Calculated properties

Compound, Symmetry, Functional, Calculated energy band gap [eV]
monoclinic SbAsTe3, No. 12, HSE06 hybrid DFT, 0.49
hexagonal YRbTe2, No. 194, r2SCAN meta-GGA, 1.74
hexagonal niobium(II) sulfide, No. 187, r2SCAN meta-GGA, 0.00
tetragonal Al2TeS2, No. 109, HSE06 hybrid DFT, 3.53